Computed values

r²SCAN+rVV10 run on Co3 Ge2 in P6̄m2 finished: density of states within about 0.2 eV of the Fermi level = 0.723 states/eV per atom, spin polarisation near the Fermi level = -42.22 %, largest spin moment on one atom = 1.216 μB
RPBE run on Al1 Cu1 Pt1 in Ima2 finished: density of states within about 0.2 eV of the Fermi level = 0.234 states/eV per atom
GGA-PBE run on Mg2 Zn1 (101) surface in I4/mmm, d_slab = 6.2 Å (remark: doubtful) finished: density of states within about 0.2 eV of the Fermi level = 0.379 states/eV per atom
GGA-PBEsol run on Pd1 Pt1 Zn2 in Pmmm finished: density of states within about 0.2 eV of the Fermi level = 0.197 states/eV per atom, mean Fermi velocity = 10.49 10⁵ m/s, shear modulus (Hill average) = 69.23 GPa, Young's modulus (Hill average) = 185.2 GPa
PBE+D3(BJ) run on V2CO2 in I-4m2, sheet, 3 layers finished: density of states within about 0.2 eV of the Fermi level = 0.763 states/eV per atom, spin polarisation near the Fermi level = 46.88 %, largest spin moment on one atom = 0.435 μB
GGA-PBEsol run on S-phase MgCuAl₂ (001) surface, d_slab = 3.5 Å finished: density of states within about 0.2 eV of the Fermi level = 0.775 states/eV per atom
GGA-PBE run on Pt2NiTe3 in C2/m, (001) surface, 7.6 Å film finished: density of states within about 0.2 eV of the Fermi level = 0.374 states/eV per atom
LDA run on Fe2CoNi in P4/mmm, (110) surface, 6.1 Å film finished: density of states within about 0.2 eV of the Fermi level = 1.040 states/eV per atom, spin polarisation near the Fermi level = -66.82 %, largest spin moment on one atom = 2.702 μB
GGA-PBEsol run on ordered Ni₂Ge₀.₅Si₀.₅ (100) surface in Pmn2₁, d_slab = 5.6 Å finished: density of states within about 0.2 eV of the Fermi level = 0.661 states/eV per atom
GGA-PBE run on As2 Fe2 Sr1 (101) surface in I4/mmm, d_slab = 7.5 Å (remark: doubtful) finished: density of states within about 0.2 eV of the Fermi level = 0.867 states/eV per atom
GGA-PBEsol run on Hf1 Ni3 (0001) surface in P6₃/mmc, d_slab = 6.4 Å (remark: doubtful) finished: density of states within about 0.2 eV of the Fermi level = 0.799 states/eV per atom
GGA-PBEsol run on B1 HfN (001) surface, d_slab = 6.7 Å finished: density of states within about 0.2 eV of the Fermi level = 0.310 states/eV per atom
GGA-PBE run on Mo1 W2 (100) surface in Cmmm, d_slab = 9.0 Å (remark: doubtful) finished: density of states within about 0.2 eV of the Fermi level = 0.871 states/eV per atom
r²SCAN run on Ag1 Cu1 Sn1 in I4/mmm finished: density of states within about 0.2 eV of the Fermi level = 0.312 states/eV per atom
r²SCAN run on CoPtGeSi in P21, (100) surface, 14.4 Å film finished: density of states within about 0.2 eV of the Fermi level = 0.522 states/eV per atom
GGA-PBEsol run on Fe, (001) slab, ca. 8 Å thick (remark: doubtful) finished: density of states within about 0.2 eV of the Fermi level = 2.237 states/eV per atom
GGA-PBEsol run on hcp Mg in P63/mmc, (0001) surface, 15.4 Å film (remark: doubtful: the k-mesh, or the interpolation on it, may be too coarse) finished: density of states within about 0.2 eV of the Fermi level = 0.460 states/eV per atom
r²SCAN+rVV10 run on hcp Y in P63/mmc, (10-10) surface, 12.5 Å film finished: density of states within about 0.2 eV of the Fermi level = 1.714 states/eV per atom
r²SCAN run on ordered W₀.₅Mo₀.₅ (001) surface in P2₁/m, d_slab = 10.3 Å finished: density of states within about 0.2 eV of the Fermi level = 0.679 states/eV per atom
GGA-PBEsol run on h-TiAl₂ (010) surface, d_slab = 6.0 Å finished: density of states within about 0.2 eV of the Fermi level = 0.426 states/eV per atom
r²SCAN run on YTiSi in P4/nmm, (100) surface, 6.1 Å film finished: density of states within about 0.2 eV of the Fermi level = 0.716 states/eV per atom, spin polarisation near the Fermi level = -5.67 %, largest spin moment on one atom = 0.938 μB
revPBE run on Fe1 Sb2, (010) slab, thickness ≈ 10 Å, As substituted for the outermost Sb finished: density of states within about 0.2 eV of the Fermi level = 0.747 states/eV per atom, spin polarisation near the Fermi level = -44.42 %, largest spin moment on one atom = 2.105 μB
GGA-PBE run on delafossite PdCoO₂ (112̄0) surface, d_slab = 7.0 Å finished: density of states within about 0.2 eV of the Fermi level = 0.534 states/eV per atom
GGA-PBEsol run on ordered W₀.₈Mo₀.₂ in R3̄m finished: density of states within about 0.2 eV of the Fermi level = 0.459 states/eV per atom
r²SCAN run on Al2 Cu1 Ni1 (010) surface in Cm, d_slab = 7.3 Å (remark: doubtful) finished: density of states within about 0.2 eV of the Fermi level = 0.393 states/eV per atom
GGA-PBEsol run on alpha-Ta (001) surface, d_slab = 21.3 Å finished: density of states within about 0.2 eV of the Fermi level = 1.117 states/eV per atom
GGA-PBE run on FeCo2, (0001) film, about 12 Å thick ({111} on the underlying cubic axes), with Ir for the outermost Co finished: density of states within about 0.2 eV of the Fermi level = 1.302 states/eV per atom, spin polarisation near the Fermi level = 6.80 %, largest spin moment on one atom = 2.102 μB
GGA-PBE run on Ag1 Au1 (101̄1) surface in R3̄m, d_slab = 5.0 Å finished: density of states within about 0.2 eV of the Fermi level = 0.292 states/eV per atom
GGA-PBE run on body-centered cubic K (111) surface, d_slab = 7.6 Å (remark: doubtful: the k-mesh, or the interpolation on it, may be too coarse) finished: density of states within about 0.2 eV of the Fermi level = 0.890 states/eV per atom
r²SCAN+D3(BJ) run on Al2 C2 Ca1 in P2/m finished: density of states within about 0.2 eV of the Fermi level = 0.262 states/eV per atom
GGA-PBEsol run on Rh1 Ru1 (100) surface in C2, d_slab = 5.7 Å finished: density of states within about 0.2 eV of the Fermi level = 1.321 states/eV per atom
GGA-PBEsol run on Nb1 W1 in Cmme finished: density of states within about 0.2 eV of the Fermi level = 0.610 states/eV per atom